Calculated properties

gallium zinc oxide (amorphous, 1 Ga per 1 Zn), O atom (bonded to 2 Ga and 1 Zn; 3.27 Å from the defect) at an O vacancy holding two H (charge 0; as two H on metals; the missing O was bonded to 2 Ga and 1 Zn; nearest metals Ga at 1.8 Å, Zn at 1.9 Å, Ga at 2.2 Å, Zn at 3.2 Å and Ga at 3.2 Å) by HSE06 on r2SCAN geometries (remark: such values missed their lab check; a learned potential made the glass) -> ¹⁷O C_Q 5.10 MHz
amorphous indium gallium zinc oxide with an atomic ratio of In:Ga:Zn = 1:3:6, O atom (bonded to 2 Ga and 1 Zn; 3.18 Å from the defect) at interstitial H (charge -1; as a hydroxyl; nearest metals Ga at 2.4 Å, Zn at 2.6 Å, In at 2.7 Å, In at 2.7 Å and Zn at 3.0 Å) by HSE06 on r2SCAN geometries (remark: such values missed their lab check; a learned potential made the glass; metals trap two of the electrons, and in HSE06 such forms are almost never as stable as charge +1) -> ¹⁷O C_Q 5.04 MHz
amorphous form of InGaZnO₄, O atom (bonded to 2 In, 1 Ga and 1 Zn; 3.75 Å from the defect) at an O vacancy holding one H (charge +1; as H on metal; the missing O was bonded to 1 In and 3 Ga; nearest metals Ga at 2.0 Å, Ga at 2.3 Å, Ga at 2.4 Å, In at 2.5 Å and Ga at 3.7 Å) by LAK on r2SCAN geometries (remark: such values missed their lab check; a learned potential made the glass; the sign means little, as η is near 1) -> ¹⁷O C_Q 2.39 MHz
amorphous indium gallium zinc oxide with an atomic ratio of In:Ga:Zn = 3:1:1, O atom (bonded to 1 In and 2 Ga; 3.65 Å from the defect) at interstitial H (charge -1; as a hydroxyl; nearest metals Zn at 2.3 Å, Zn at 2.5 Å, In at 2.5 Å, In at 2.8 Å and Ga at 3.0 Å) by HSE06 on r2SCAN geometries (remark: such values missed their lab check; a learned potential made the glass; metals trap two of the electrons, and in HSE06 such forms are almost never as stable as charge +1; includes a lasting rearrangement of the glass) -> ¹⁷O C_Q 4.23 MHz
amorphous indium gallium zinc oxide with an atomic ratio of In:Ga:Zn = 2:1:1, O atom (bonded to 2 In and 1 Ga; 3.85 Å from the defect) at an O vacancy (charge 0; the missing O was bonded to 1 Ga and 2 Zn; nearest metals Ga at 1.6 Å, Zn at 1.6 Å, Zn at 2.8 Å, Zn at 3.0 Å and Zn at 3.3 Å) by r2SCAN meta-GGA (remark: such values missed their lab check; a learned potential made the glass) -> ¹⁷O C_Q 5.06 MHz, asymmetry parameter of the nuclear quadrupole interaction 0.76
amorphous form of Ga₂O₃, O atom (bonded to 3 Ga at 1.85 to 2.02 Å), melt-quench model no. 2, without defects by r2SCAN meta-GGA (remark: such values missed their lab check; a learned potential made the glass) -> ¹⁷O C_Q 5.38 MHz, asymmetry parameter of the nuclear quadrupole interaction 0.25
amorphous In-Ga-Zn oxide (In:Ga:Zn = 5:1:3), O atom (neighbours Ga at 1.83 Å (which has 4 O), Zn at 1.95 Å (4 O), In at 2.04 Å (6 O); 2.49 Å from the defect) at interstitial H (charge -1; as H on metal; nearest metals Zn at 1.6 Å, Zn at 1.7 Å, Zn at 2.9 Å, In at 2.9 Å and Ga at 3.0 Å) by r2SCAN meta-GGA (remark: such values missed their lab check; a learned potential made the glass; usually not the lowest form at this charge) -> ¹⁷O C_Q 5.75 MHz, asymmetry parameter of the nuclear quadrupole interaction 0.61
amorphous indium gallium zinc oxide with an atomic ratio of In:Ga:Zn = 1:3:2, O atom (bonded to 2 Ga and 1 Zn; 2.78 Å from the defect) at an O vacancy holding one H (charge +1; as H on metal; the missing O was bonded to 1 In and 2 Ga; nearest metals Ga at 1.8 Å, In at 2.1 Å, Ga at 2.8 Å, Ga at 3.2 Å and Ga at 3.2 Å) by r2SCAN meta-GGA (remark: such values missed their lab check; a learned potential made the glass) -> ¹⁷O C_Q 5.29 MHz, asymmetry parameter of the nuclear quadrupole interaction 0.28
amorphous In-Zn oxide (In:Zn = 1:5), O atom (bonded to 4 Zn; 3.64 Å from the defect) at interstitial H (charge -1; as H on metal; nearest metals Zn at 1.6 Å, Zn at 1.9 Å, Zn at 2.4 Å, Zn at 2.4 Å and Zn at 2.9 Å) by r2SCAN meta-GGA (remark: such values missed their lab check; a learned potential made the glass; usually not the lowest form at this charge) -> ¹⁷O C_Q 3.31 MHz, asymmetry parameter of the nuclear quadrupole interaction 0.34
amorphous indium gallium zinc oxide with an atomic ratio of In:Ga:Zn = 3:1:2, O atom (bonded to 2 In and 1 Zn; 3.18 Å from the defect) at interstitial H (charge -1; as H on metal; nearest metals Zn at 1.7 Å, Zn at 1.7 Å, In at 3.0 Å, In at 3.2 Å and Ga at 3.3 Å) by r2SCAN meta-GGA (remark: such values missed their lab check; a learned potential made the glass; the structure isn't a minimum in HSE06; usually not the lowest form at this charge; includes a lasting rearrangement of the glass) -> ¹⁷O C_Q 4.03 MHz, asymmetry parameter of the nuclear quadrupole interaction 0.83
amorphous indium gallium zinc oxide with an atomic ratio of In:Ga:Zn = 1:1:2, O atom (bonded to 3 In and 1 Zn; 3.07 Å from the defect) at an O vacancy holding one H (charge +1; as H on metal; the missing O was bonded to 1 In and 2 Zn; nearest metals Zn at 1.8 Å, Zn at 1.9 Å, In at 2.8 Å, Zn at 2.8 Å and Zn at 3.3 Å) by r2SCAN meta-GGA (remark: such values missed their lab check; a learned potential made the glass; the sign means little, as η is near 1) -> ¹⁷O C_Q -2.19 MHz, asymmetry parameter of the nuclear quadrupole interaction 0.93
indium zinc oxide (amorphous, 1 In per 1 Zn), O atom (bonded to 3 In and 1 Zn; 3.09 Å from the defect) at an O vacancy (charge 0; the missing O was bonded to 3 In and 1 Zn; nearest metals Zn at 1.9 Å, In at 2.1 Å, In at 2.2 Å, In at 2.7 Å and Zn at 3.3 Å) by r2SCAN meta-GGA (remark: such values missed their lab check; a learned potential made the glass; the structure isn't a minimum in HSE06; it may ionize in a larger cell) -> ¹⁷O C_Q 3.66 MHz, asymmetry parameter of the nuclear quadrupole interaction 0.71